Computed values

According to DFT (r2SCAN), W$_{0.64}$Nb$_{0.36}$ metallic glass (remark: a learned potential made the glass; some cells are partly ordered) has a mass per unit volume of 14.6 g/cm^3. According to r²SCAN+rVV10, a-Ge$_{0.34}$Sb$_{0.19}$Te$_{0.47}$ (remark: a learned potential made the glass) has a mass per unit volume of 5.65 g/cm^3. According to r²SCAN+rVV10, amorphous Ge43Te33Se24 (remark: a learned potential made the glass) has a mass per unit volume of 5.11 g/cm^3. According to r²SCAN+rVV10, amorphous Sb22Ge20Se58 (remark: a learned potential made the glass) has a density (d) of 4.828 g/cm^3, a modulus of elasticity in tension of 19.212 GPa, a mean coordination number ⟨r⟩ of 2.667, an average bond distance of 2.527 Å and a ΔE$_f$ of -0.172 eV per atom. According to r²SCAN+rVV10, a-Ge$_{0.48}$Te$_{0.15}$Se$_{0.37}$ (remark: a learned potential made the glass) has a density (d) of 5.020 g/cm^3, a modulus of elasticity in tension of 29.320 GPa, a mean coordination number ⟨r⟩ of 3.000, an average bond distance of 2.560 Å and a ΔE$_f$ of -0.072 eV per atom. According to r²SCAN+rVV10, a-Zr$_{0.63}$Hf$_{0.37}$O$_x$ (remark: a learned potential made the glass) has a density (d) of 7.016 g/cm^3, a modulus of elasticity in tension of 141.925 GPa, an average coordination number of the cations of 6.555, an average bond distance of 2.127 Å and a ΔE$_f$ of -3.681 eV per atom. At the r²SCAN+rVV10 level, amorphous Si53Ca47 oxide (remark: a learned potential made the glass) shows a mass per unit volume of 2.79 g/cm^3. At the r²SCAN+rVV10 level, a-Sb$_{0.29}$Te$_{0.71}$ (remark: a learned potential made the glass) shows a density (d) of 5.869 g/cm^3, a modulus of elasticity in tension of 20.978 GPa, a mean coordination number ⟨r⟩ of 2.523, an average bond distance of 2.895 Å and a ΔE$_f$ of 0.027 eV per atom. At the r²SCAN+rVV10 level, a-Hf$_{0.57}$Al$_{0.31}$Si$_{0.06}$Ti$_{0.06}$O$_{1.845}$ (remark: a learned potential made the glass) shows a mass per unit volume of 7.15 g/cm^3. At the DFT (r2SCAN) level, Fe$_{0.5}$Co$_{0.26}$Ga$_{0.05}$P$_{0.19}$ metallic glass (remark: a learned potential made the glass) shows a density (d) of 7.490 g/cm^3, a mean coordination number ⟨r⟩ of 12.085, an average bond distance of 2.546 Å and a ΔE$_f$ of -0.128 eV per atom. According to r²SCAN+rVV10, amorphous In85Si8Ga7 oxide (remark: a learned potential made the glass) has a density (d) of 6.489 g/cm^3, a modulus of elasticity in tension of 106.781 GPa, an average coordination number of the cations of 5.447, an average bond distance of 2.116 Å and a ΔE$_f$ of -1.908 eV per atom. According to r²SCAN+rVV10, amorphous Ge33S37Se30 (remark: a learned potential made the glass) has a mass per unit volume of 3.38 g/cm^3. According to r²SCAN+rVV10, amorphous Si70P16Mg14 oxide (remark: a learned potential made the glass) has a mass per unit volume of 2.39 g/cm^3. According to r²SCAN+rVV10, a-Si$_{0.23}$Sb$_{0.05}$Te$_{0.1}$S$_{0.62}$ (remark: a learned potential made the glass) has a mass per unit volume of 2.61 g/cm^3. According to DFT (r2SCAN), amorphous Co51Ni30B19 (remark: a learned potential made the glass) has a density (d) of 8.398 g/cm^3, a mean coordination number ⟨r⟩ of 12.035, an average bond distance of 2.399 Å and a ΔE$_f$ of 0.020 eV per atom. At the r²SCAN+rVV10 level, a-Al$_{0.66}$Si$_{0.34}$O$_{1.67}$ (remark: a learned potential made the glass) shows a mass per unit volume of 2.89 g/cm^3. At the r²SCAN+rVV10 level, amorphous B55Zr21Si18Al6 oxynitride with 39% N (remark: a learned potential made the glass) shows a density (d) of 3.209 g/cm^3, a modulus of elasticity in tension of 110.401 GPa, an average coordination number of the cations of 3.947, an average bond distance of 1.740 Å and a ΔE$_f$ of -2.157 eV per atom. According to r²SCAN+rVV10, a-Ga$_{0.09}$Se$_{0.82}$S$_{0.09}$ (remark: a learned potential made the glass) has a density (d) of 4.145 g/cm^3, a modulus of elasticity in tension of 14.459 GPa, a mean coordination number ⟨r⟩ of 2.247, an average bond distance of 2.352 Å and a ΔE$_f$ of -0.057 eV per atom. According to r²SCAN+rVV10, amorphous Ge43Si27Te30 (remark: a learned potential made the glass) has a density (d) of 4.739 g/cm^3, a modulus of elasticity in tension of 51.452 GPa, a mean coordination number ⟨r⟩ of 3.403, an average bond distance of 2.512 Å and a ΔE$_f$ of 0.118 eV per atom. According to r²SCAN+rVV10, a-Si$_{0.54}$B$_{0.27}$Zn$_{0.14}$Ca$_{0.05}$O$_{1.675}$ (remark: a learned potential made the glass) has a density (d) of 2.406 g/cm^3, a modulus of elasticity in tension of 48.523 GPa, an average coordination number of the cations of 3.788, an average bond distance of 1.666 Å and a ΔE$_f$ of -2.711 eV per atom. At the r²SCAN+rVV10 level, a-As$_{0.33}$Se$_{0.67}$ (remark: a learned potential made the glass) shows a mass per unit volume of 4.40 g/cm^3. At the r²SCAN+rVV10 level, amorphous Al57Ta43 oxide (remark: a learned potential made the glass) shows a density (d) of 5.803 g/cm^3, a modulus of elasticity in tension of 116.296 GPa, an average coordination number of the cations of 4.980, an average bond distance of 1.879 Å and a ΔE$_f$ of -3.111 eV per atom. According to r²SCAN+rVV10, amorphous zirconium oxynitride (N/(N+O) = 0.45) (remark: a learned potential made the glass) has a mass per unit volume of 5.64 g/cm^3. At the DFT (r2SCAN) level, W$_{0.58}$Al$_{0.21}$Zr$_{0.21}$ metallic glass (remark: a learned potential made the glass) shows a mass per unit volume of 12.4 g/cm^3.